Computed values

[LAK with a full core hole on r²SCAN geometries] In-Ga-Zn oxide (amorphous, 1:2:1 metal atomic ratio), O atom (of a hydroxyl; neighbours Zn at 2.03 Å (which has 4 O), In at 2.14 Å (6 O), In at 2.44 Å (6 O); H at 0.973 Å; 0.97 Å from the defect) at interstitial H (charge +1; as a hydroxyl; nearest metals Zn at 2.4 Å, In at 2.6 Å, In at 2.6 Å, Ga at 2.9 Å and Ga at 3.0 Å), spectrum broadened by 1 eV, photon energies calibrated using the experimental ZnO peak (remark: such values missed their lab check; a learned potential made the glass): onset of the O K-edge absorption (where the cross-section reaches 0.25 Mb) = 533.50 eV, centroid of the O K-edge absorption (over 528 to 548 eV) = 539.34 eV, peak energy of the O K-edge absorption (1st of 2 peaks) = 535.3 eV, peak energy of the O K-edge absorption (2nd of 2 peaks) = 542.6 eV
[transition-state theory on HSE06-D3(BJ)//r²SCAN+rVV10] amorphous SiO2 with 4.1 OH per nm², reaction O-H* + Ru(PhEt)(Et-chd) → O-Ru(PhEt)(Et-chd·H)* (Ru(PhEt)(Et-chd) = (1-ethyl-1,4-cyclohexadiene)(ethylbenzene)ruthenium) at a full inhibitor layer of (dimethylamino)trimethylsilane (bound by SiMe3(NMe2) + H* → SiC3H9* + C2H7N; 2.8 per nm²), less one molecule per cell,, 1.45 nm² cell, gas at 10 Pa (remark: not checked against measurements; an unconfirmed saddle; one patch of a glass that a learned potential made; the slab has a lower form; with estimated vibrations): Arrhenius activation energy of the reaction from the adsorbed state (250 °C) = 1.20 eV, log10 of the rate constant of the reaction from the adsorbed state in s⁻¹ (250 °C) = 1.5, log10 of the reverse rate constant in s⁻¹ (250 °C) = 11.9, log10 of the forward rate per site in s⁻¹, ignoring the reverse reaction (250 °C) = -5.6
[B3LYP-D4/C-PCM] the aqueous cleavage of the Si-C bond of SiF3-CH3 (a cluster model of a low-k organosilicate) by OH⁻, 1 further explicit water, etchant at 1 mol/L, associative path (remark: this method missed its lab check; with so few waters the separated reactants lie too high, so the etchant seems too reactive): Gibbs energy rise at 25 °C (between the two points that set ωB97M-V's barrier) = 162.3 kJ/mol
[PBE0-D3(BJ)/SMD//B3LYP-D4 with no outer waters] solution-phase equilibrium H2PO2⁻ + [Zn(H2O)6]²⁺ ⇌ [Zn(H2PO2)(H2O)5]⁺ + H2O (solvent: water), ligand, in any protonation state: hypophosphite (remark: the same calculation in ωB97M-V/SMD missed its lab check; the method's mean absolute error on like measurements is 8.8 log units): log10 of the binding constant at 25 °C = 6.5
[rev-vdW-DF2] (2×1) phase of H on Ge(100) with all dimers doubly occupied (one H per dimer atom), ordered monolayer of the alkene C10H20 (Ge-H* + R-CH=CH2 → Ge-CH2CH2R*, R = octyl), surface density 3.13 molecules per nm², 1 in each cell (remark: this kind of calculation missed its lab check; such tilts were far too large): tilt of the tails from the surface normal = 59 degrees
[r²SCAN+rVV10] polar orthorhombic (Pca21) Hf0.5Zr0.5O2 with Gd on 6.25% of the cation sites and compensating vacancies on 1.56% of the O sites, σ = 0, one Hf15Zr15Gd2O63 SQS supercell, coherent polarization reversal with polar/spacer layer exchange: mean travel of the anions relative to the cations = 0.533 Å, effective charge of an anion over its travel = -1.96 e
[LDA] w-AlN:Gd with Gd at 16.7% of cation sites, no applied stress, one quasirandom Al40Gd8N48 supercell, single-domain homogeneous reversal by way of the h-BN-type structure (remark: not checked against measurements): switching barrier = 219.3 meV per formula unit, energy of the reversed state relative to the start, with the dopants left in place = 6.7 meV per formula unit
[CCSD(T) with measured sublimation enthalpies and rev-vdW-DF2's formation energy of the solid] reaction NbF5(gas) + 13/2 SiH3Cl(gas) ⟶ NbSi2(solid) + 5/4 SiF4(gas) + 13/4 SiH2Cl2(gas) + 13/2 H2(gas): reaction enthalpy at 298 K = -5.67 eV
[r²SCAN ΔSCF on r²SCAN+rVV10 geometries] adsorbate-free Mo(110), S atom (bonded to 4 Mo of the surface) of reacted SF6 (split into S (on Mo) and 6 × F (on Mo)), surface coverage 0.89 nm⁻² (remark: not checked against measurements; other products may be lower): core-level S 2p3/2 binding-energy shift (relative to S bonded to 6 F in gaseous SF6, after adding the adsorbate-free surface's work function) = -13.93 eV, initial-state part of the S 2p3/2 shift (relative to S bonded to 6 F in gaseous SF6, after adding the adsorbate-free surface's work function) = -9.67 eV, final-state (screening) part of the S 2p3/2 shift (relative to S bonded to 6 F in gaseous SF6, after adding the adsorbate-free surface's work function) = -4.26 eV
[r²SCAN+rVV10//rev-vdW-DF2] H-elimination step cyclo[C(CH2CH3)(O)CHCHCHCH]* → cyclo[C(CH2CH3)(O)CHCCHCH]* + H* on an Ir(211) slab (remark: not checked against measurements): reaction energy (each species adsorbed separately) = 0.40 eV
[r²SCAN ΔSCF on r²SCAN+rVV10 geometries] clean NiAl(110), surface Al atom (bonded to 6 Ni and 2 Al, and to N of the adsorbate; 0.3 Å above the adsorbate-free surface's top heavy atom) beside intact adsorbed HNEt2, surface coverage 1.08 nm⁻² (remark: its lab check passed, but had no case like this; its calibration, in a metal, may not carry over): core-level Al 2p3/2 binding energy (from the Fermi level, calibrated to one measured line) = 72.72 eV
[r²SCAN+rVV10] one In adatom on free-standing 1L 1H-MoS2 with one substitutional Nb (Nb_Mo), at its landing site: Bader charge of In = 0.73 e, Hirshfeld moment of In = 0.00 μB, net spin moment = 0 μB, shortest In-S distance = 2.85 Å
[CCSD(T)//ωB97X-D3(BJ)] Zr(OH)3⁻ formation by electron attachment to gas-phase ZrF(OH)3 with loss of a neutral fluorine atom (remark: not checked against measurements): thermochemical threshold energy at 0 K = 6.33 eV
[r²SCAN+rVV10 on rescaled PBEsol geometries] Ru(3-1-20) slab [P63/mmc], miscut from (10-10), no reconstruction, short first interlayer spacing on the terrace, lowest-energy step-edge termination (PBEsol), minimum coordination number 7 at Ru (remark: not checked against measurements; run without spin, though a magnetic state lies lower): surface energy = 4.0 J/m2
[r2SCAN] amorphous InGaZnO4 (cooled at 270 K/ps), O atom (bonded to 1 In, 1 Ga and 1 Zn; 3.85 Å from the defect) at an O vacancy holding one H (charge -1; as H on metal; the missing O was bonded to 1 In and 2 Ga; nearest metals Ga at 1.7 Å, Ga at 1.8 Å, In at 2.5 Å, Ga at 3.4 Å and Zn at 3.4 Å) (remark: not checked against measurements; a learned potential made the glass; metals trap two of the electrons, and in HSE06 such forms are almost never as stable as charge +1; includes a lasting rearrangement of the glass; without the cell's charged background, about 0.2 eV higher per unit of positive charge; with the core hole its sign may differ): initial-state O 1s binding-energy shift (relative to its element's mean in the defect-free film) = -0.41 eV, initial-state O 1s binding-energy shift (relative to the same atom without the defect) = -0.28 eV
[optB88-vdW//rev-vdW-DF2] adsorbed CHC on the Al/Sc-terminated (111) surface of Al3Sc, A = 1.16 nm² (remark: not checked against measurements; the surface itself rearranges; lies above a mixture of thinner and denser layers in rev-vdW-DF2): mean formation energy per adsorbate (5.2 per nm², against CH4(g) and H2(g)) = 3.01 eV, mean formation energy per adsorbate (8.6 per nm², against CH4(g) and H2(g)) = 3.37 eV
[r²SCAN+rVV10] polar orthorhombic (Pca21) Hf0.5Zr0.5O2 with Sb on 12.5% of the cation sites and compensating vacancies on 3.12% of the O sites, σ = 0, one Hf14Zr14Sb4O62 SQS supercell, coherent polarization reversal with polar/spacer layer exchange: volume per cation site (at the transition state) = 34.36 Å³, theoretical band gap (at the transition state) = 2.6 eV
[rev-vdW-DF2 with HSE06 band edges] zinc-blende CdS [F-43m], interstitial H, with the pure elements as reservoirs (remark: not checked against measurements): formation energy with Fermi level in mid gap = 0.52 eV, most stable charge with Fermi level in mid gap = 1 e
[binary-encounter-Bethe (BEB) theory on Hartree-Fock orbitals with an ωB97M-V threshold] gaseous PtO, name: platinum monoxide (remark: not checked against measurements; Hartree-Fock's electronic state may differ from DFT's): total electron-impact ionization cross section at 10 eV = 0.0303 Å², total electron-impact ionization cross section at 12 eV = 0.349 Å², total electron-impact ionization cross section at 15 eV = 1.39 Å², total electron-impact ionization cross section at 20 eV = 2.96 Å², total electron-impact ionization cross section at 30 eV = 5.11 Å², total electron-impact ionization cross section at 50 eV = 6.88 Å²
[PBEsol (partly with r²SCAN force constants) + T-matrix and Boltzmann transport] cubic diamond (C), B_i, N_defect = 1e20 cm^-3, charge state +1, free-carrier scattering omitted (remark: the same calculation in r2SCAN missed its lab check on dopants that give free carriers; from a small supercell, whose images affect the defect strongly): mean phonon-defect scattering rate from the force-constant change alone (4 THz) = 4.9 ns⁻¹, mean phonon-defect scattering rate from the force-constant change alone (6 THz) = 47 ns⁻¹, mean phonon-defect scattering rate from the force-constant change alone (8 THz) = 250 ns⁻¹, mean phonon-defect scattering rate from the force-constant change alone (12 THz) = 230 ns⁻¹, mean phonon-defect scattering rate from the force-constant change alone (16 THz) = 140 ns⁻¹, mean phonon-defect scattering rate from the force-constant change alone (24 THz) = 100 ns⁻¹
[ωB97M-V//ωB97X-D3(BJ)] gaseous Co(SiCl3)(CO)4, name: tetracarbonyl(trichlorosilyl)cobalt (remark: not checked against measurements; the double hybrid and the other functionals disagree): vertical ionization energy = 8.84 eV, adiabatic ionization energy = 7.93 eV, vertical electron affinity = 0.59 eV, adiabatic electron affinity = 1.46 eV, anion vertical detachment energy = 2.46 eV
[vdW-DF2] SiCl2 on clean W(110), molecular adsorption, coverage 0.88 nm⁻² (remark: at best metastable, as a reacted form is lower in r2SCAN+rVV10): shortest bond from adsorbate Si to surface W = 2.48 Å
[r²SCAN+rVV10] SrTiO3-based perovskite alloy with 2 La on the Sr sublattice and 2 Sc on the Ti sublattice per 8 formula units, one SQS supercell, zero stress, Cc symmetry, a_pc ≤ b_pc ≤ c_pc (remark: not checked against measurements; omits the quantum motion that keeps real SrTiO3 non-polar; includes local shifts around the defects): mean polar displacement of Ti along a = 0.052 Å, mean polar displacement of Ti along b = 0.052 Å, mean polar displacement of Ti along c = 0.082 Å
[ωB97M-V without VV10//ωB97X-D3(BJ)] gaseous GeCl3(OCH2CF3), name: trichloro(2,2,2-trifluoroethoxy)germane (remark: not checked against measurements): mean static electronic polarizability = 14.8 Å³